triclinic SnC₂N₂Se₂ (P-1) was studied in r2SCAN+rVV10, where its lattice constant a equals 5.018 Å, its lattice constant b equals 5.813 Å, its lattice constant c equals 10.36 Å, its density equals 3.711 g/cm³, its mean distance to the nearest neighbour equals 1.494 Å and its shortest distance from Sn to its first shell of neighbours equals 2.201 Å. Within TPSS, rutile ruthenium dioxide (+4.5% [100]/[001] shear strain) is found to have a reflectance at 589 nm of 44.91 %, a refractive index at 589 nm of 0.621, an extinction coefficient at 589 nm of 1.372, a refractive index at 193 nm of 2.202 and an extinction coefficient at 193 nm of 1.242. cubic Zr₄Ni₅Ag₃Sn₄ (P-43m) was studied in r2SCAN, where its lattice constant a equals 6.472 Å, its density equals 8.925 g/cm³ and its mean distance to the nearest neighbour equals 2.752 Å. Within HISS, tetragonal Rb₃MnCl₅ (I4/mcm) is found to have a bulk modulus of 13 GPa. hexagonal Mn₆Ge₂P (P-62m) (FM ordering) was studied in SCAN+rVV10 (remark: doubtful: it relaxed to a cell whose proportions differ from the given one's by over 8%), where its volume equals 12.9 Å³/atom. Within DD-PBE0, tetragonal K₂CaI₄ (I4/mmm) is found to have a calculated band gap of 5.54 eV. In3GaAl3Sb7 (R3m) was studied in PET-OMAD-S+D3(BJ) (machine-learned potential), where its shear modulus (Hill average) equals 23.91 GPa, its Young's modulus (Hill average) equals 62.00 GPa, its elastic constant C11 equals 87.37 GPa, its elastic constant C12 equals 33.77 GPa, its elastic constant C13 equals 29.95 GPa and its elastic constant C33 equals 94.78 GPa. Within LDA, Fe3Ni (Cmmm) is found to have a volume of 10.4 Å³/atom. Within PBEsol, Cd2LaAuTe4 (P2/m) is found to have a volume of 28.4 Å³/atom. tetragonal Hf₂Ge (I4/mcm) (-3% [110] uniaxial strain) was studied in r2SCAN+D3(BJ)+SOC (remark: doubtful), where its density of states within about 0.2 eV of the Fermi level equals 0.361 states/eV per atom. monoclinic Zr₄HfCrN₆ (C2/m) was studied in r2SCAN, where its volume equals 12.9 Å³/atom. Within MACE-MPA-0 (machine-learned potential), orthorhombic CoFe (Cmme) (+2.25% [010]/[100] shear strain) is found to have an energy relative to the unstrained cell of 2.468 meV/atom and a shear stress of 3.039 GPa.